FePtNi [P3m1, trigonal], -1.5% (0001) biaxial strain by WC → density of electronic states g(E) within roughly 0.2 eV on either side of the Fermi level 0.834 states/eV per atom, average Fermi velocity 4.170 10⁵ m/s, electron spin polarization in an energy window around EF -55.95 %, largest single-site spin moment (m_max) 2.797 μ_B
Ag5InSnSb [Pmm2] by DFT (PBEsol) → density of electronic states g(E) within roughly 0.2 eV on either side of the Fermi level 0.308 states/eV per atom
TaW₂Mo [P2/m, monoclinic], (001) biaxial strain, ε∥ = +2.25%, ε⊥ = 0 by RPBE → density of electronic states g(E) within roughly 0.2 eV on either side of the Fermi level 0.402 states/eV per atom, average Fermi velocity 7.178 10⁵ m/s
NbTi₃Si₂Ge₂ [Pmmm, orthorhombic], under 5 GPa by rSCAN → density of electronic states g(E) within roughly 0.2 eV on either side of the Fermi level 0.535 states/eV per atom
Co₄NiGe [P-6m2, hexagonal], under 7.5 GPa by r2SCAN meta-GGA → density of electronic states g(E) within roughly 0.2 eV on either side of the Fermi level 0.931 states/eV per atom, electron spin polarization in an energy window around EF -63.40 %, largest single-site spin moment (m_max) 1.871 μ_B
InB₄P₅ [Cm, monoclinic] by DFT (PBEsol) → density of electronic states g(E) within roughly 0.2 eV on either side of the Fermi level 0.094 states/eV per atom
TiMoN₂ [P-6m2, hexagonal], +1.6% (0001) biaxial strain by LAK → density of electronic states g(E) within roughly 0.2 eV on either side of the Fermi level 0.287 states/eV per atom, average Fermi velocity 2.047 10⁵ m/s
Si2CGe [P3m1], -2.4% uniaxial strain along [0001] by GFN1-xTB (tight binding) → density of electronic states g(E) within roughly 0.2 eV on either side of the Fermi level 0.053 states/eV per atom, ΔE vs. the undeformed cell 7.259 meV/atom, applied uniaxial stress (σ > 0 for tension) -5.827 GPa
CaMnBi₂ [I-4m2, tetragonal], uniaxially strained by +1.5% along [100] by DFT (PBEsol) (remark: doubtful) → density of electronic states g(E) within roughly 0.2 eV on either side of the Fermi level 0.266 states/eV per atom
Pb₂BiNbO₆ [P4/mmm, tetragonal], under 6 GPa by DFT (PBEsol) → density of electronic states g(E) within roughly 0.2 eV on either side of the Fermi level 0.230 states/eV per atom
ordered Zr₀.₅Ti₀.₅Si [Pmmn, orthorhombic] by DFT (PBE) → density of electronic states g(E) within roughly 0.2 eV on either side of the Fermi level 0.436 states/eV per atom
ordered Sn₀.₅Ge₀.₂₅Si₀.₂₅ [P3m1, trigonal] by DFT-LDA → density of electronic states g(E) within roughly 0.2 eV on either side of the Fermi level 0.149 states/eV per atom
RbCdSb [P4/nmm], on the lattice of KCdSb by vdW-DF-cx → density of electronic states g(E) within roughly 0.2 eV on either side of the Fermi level 0.076 states/eV per atom
HfMoS₄ [P-6m2, hexagonal] by DFT (PBE) (remark: doubtful) → density of electronic states g(E) within roughly 0.2 eV on either side of the Fermi level 0.141 states/eV per atom
In₂GaSb₃ [P-3m1, trigonal] by DFT-LDA → density of electronic states g(E) within roughly 0.2 eV on either side of the Fermi level 0.607 states/eV per atom
RuPt₂NiSi₄ [Pm, monoclinic] by DFT (PBEsol) → density of electronic states g(E) within roughly 0.2 eV on either side of the Fermi level 0.358 states/eV per atom, electron spin polarization in an energy window around EF -0.13 %, largest single-site spin moment (m_max) 0.169 μ_B